Simulation summary

[r2SCAN+rVV10] orthorhombic TiTaIr2Co4 (Pmm2, #25), neutral Ta on the Ti site, 32-atom host supercell, chemical potentials taken from the elemental phases: defect formation energy = 0.21 eV
[MACE-MPA-0 (machine-learned potential)] tetragonal MgNbPt2 (P4/mmm, #123), neutral Nb on the Mg site, 32-atom host supercell, chemical potentials taken from the elemental phases: defect formation energy = 1.38 eV
[SevenNet-l3i5+D3(BJ) (machine-learned potential)] monoclinic Ba2CN2BrI (Cm, #8), neutral C on the Br site, 28-atom host supercell, chemical potentials taken from the elemental phases: defect formation energy = 8.54 eV
[PBEsol] Ba2ScIrO6 (Fm-3m), neutral O vacancy, 30-atom cell, from the pure elements: defect formation energy = 3.88 eV
[OFR2] tetragonal Pd12In3Sb (P4/mmm, #123), neutral H interstitial defect, 32-atom host supercell, chemical potentials taken from the elemental phases (remark: doubtful: it includes the strain energy of another functional's geometry): defect formation energy = -0.37 eV
[mBEEF] cubic LaCu4In (F-43m, #216), neutral missing Cu atom, 24-atom host supercell, chemical potentials taken from the elemental phases (remark: doubtful: it includes the strain energy of another functional's geometry): defect formation energy = 0.88 eV
[HSE06] trigonal Mn2SnF6 (P-31m, #162), neutral missing Mn atom, 27-atom host supercell, chemical potentials taken from the elemental phases (remark: doubtful): defect formation energy = 2.75 eV
[r2SCAN] orthorhombic Y5Ni2As (Fmmm, #69), neutral missing Ni atom, 32-atom host supercell, chemical potentials taken from the elemental phases: defect formation energy = 1.50 eV
[SevenNet-l3i5 (machine-learned potential)] tetragonal Ag2CuSnTe4 (I-42m, #121), neutral Sn on the Cu site, 32-atom host supercell, chemical potentials taken from the elemental phases: defect formation energy = -0.25 eV
[r2SCAN+D3(BJ)-ATM] rhombohedral Ga3Al5P2As6 (R3m, #160), neutral missing As atom (site 3 of 6), 48-atom host supercell, chemical potentials taken from the elemental phases: defect formation energy = 3.92 eV
[SevenNet-l3i5 (machine-learned potential)] tetragonal AgFeI4 (I-4, #82), neutral missing Ag atom, 30-atom host supercell, chemical potentials taken from the elemental phases (remark: not the ground state; doubtful: it relaxed to a cell whose proportions differ from the given one's by over 8%): defect formation energy = 0.40 eV
[MACE-MPA-0 (machine-learned potential)] rhombohedral MgY3Sc3Se8 (R-3m, #166), neutral missing Y atom, 30-atom host supercell, chemical potentials taken from the elemental phases: defect formation energy = 1.41 eV
[PET-MAD-S 1.6 (machine-learned potential)] tetragonal Ba2Al7Ge (P-4m2, #115), neutral missing Ge atom, 40-atom host supercell, chemical potentials taken from the elemental phases: defect formation energy = 1.15 eV
[mBEEF] trigonal Na2ThF6 (P-31m, #162), neutral missing Na atom, 27-atom host supercell, chemical potentials taken from the elemental phases (remark: doubtful: it includes the strain energy of another functional's geometry): defect formation energy = 7.60 eV
[HSE06] monoclinic Sr2CaPbTe4 (P2/m, #10), neutral missing Pb atom, 32-atom host supercell, chemical potentials taken from the elemental phases (remark: doubtful: it includes the strain energy of another functional's geometry): defect formation energy = 3.68 eV
[r2SCAN+SOC] triclinic SrAuZn11 (P-1, #2), neutral missing Zn atom (next to 10 Zn), 26-atom host supercell, chemical potentials taken from the elemental phases (remark: doubtful: it includes the strain energy of another functional's geometry): defect formation energy = 0.76 eV
[r2SCAN] Zr3Pd4Sb4 (I-42m), neutral Sb interstitial, 33-atom cell, from the pure elements: defect formation energy = 2.36 eV
[r2SCAN+rVV10] tetragonal Mn2AgAl3 (P4/mmm, #123), neutral missing Al atom (next to 4 Al and 8 Mn), 24-atom host supercell, chemical potentials taken from the elemental phases (remark: doubtful: it includes the strain energy of another functional's geometry): defect formation energy = 2.56 eV
[PBEsol] orthorhombic MgSc3Pt2 (Pmc2_1, #26), neutral missing Pt atom (next to 4 Mg and 5 Sc), 24-atom host supercell, chemical potentials taken from the elemental phases: defect formation energy = 3.09 eV
[HSE06] triclinic PdAg2GaF6 (P-1, #2), neutral Pd on the Ag site, 30-atom host supercell, chemical potentials taken from the elemental phases (remark: doubtful: it includes the strain energy of another functional's geometry): defect formation energy = 0.73 eV
[r2SCAN] rhombohedral In7PAs4Sb2 (R3m, #160), neutral missing Sb atom (site 1 of 2), 42-atom host supercell, chemical potentials taken from the elemental phases (remark: doubtful): defect formation energy = 1.81 eV
[rVV10] monoclinic TaMoS2Te2 (Pm, #6), neutral Mo self-interstitial, 24-atom host supercell, chemical potentials taken from the elemental phases (remark: doubtful: the cells may differ in a second way, such as a distortion that only some of them made, so their differences needn't come from the stated change): defect formation energy = 1.57 eV
[r2SCAN] monoclinic V5Se8 (C2/m, #12), neutral Se on the vanadium site (site 1 of 3), 26-atom cell, Se-rich growth conditions (remark: doubtful): defect formation energy = 1.45 eV
[r2SCAN+SOC] hexagonal Zr4InC2Se (P-6m2, #187), neutral missing In atom, 32-atom host supercell, chemical potentials taken from the elemental phases: defect formation energy = 2.85 eV